compound	case	functional	result
transition state of the gas-phase protolysis Ni(CH2CHCH2)Cp + CH3CH(CH3)OH → Ni(CH3CH(CH3)O)Cp + CH3CHCH2	via the spin-triplet route	ωB97X-D3(BJ)	H-C distance (forming bond) 1.41 Å; H-C Mayer bond order (forming bond) 0.52
activated complex in the gas-phase protolytic reaction between Sn(CH<sub>3</sub>)<sub>4</sub> and CH<sub>3</sub>OH that yields Sn(CH<sub>3</sub>O)(CH<sub>3</sub>)<sub>3</sub> and CH<sub>4</sub>	S = 0 pathway	ωB97X-D3(BJ)	H-C distance (forming bond) 1.45 Å; H-C Mayer bond order (forming bond) 0.46
activated complex in the gas-phase protolytic reaction between SiHCl(CH<sub>3</sub>)<sub>2</sub> and HCl that yields SiHCl<sub>2</sub>CH<sub>3</sub> and CH<sub>4</sub>	S = 0 pathway	ωB97X-D3(BJ)	H-C distance (forming bond) 1.25 Å; H-C Mayer bond order (forming bond) 0.51
the transition state of the gas-phase protolysis WH2Cp2 + PH3 → WH2(PH2)Cp + CpH	singlet path, step 2 of 2	ωB97X-D3(BJ)	H-C distance (bond that the reaction forms) 1.69 Å; H-C Mayer bond order (bond that the reaction forms) 0.26
transition state of the gas-phase protolysis InCp + CH3C(O)OH → In(CH3C(O)O) + CpH	S = 0 pathway	ωB97X-D3(BJ)	H-C distance (forming bond) 1.40 Å; H-C Mayer bond order (forming bond) 0.46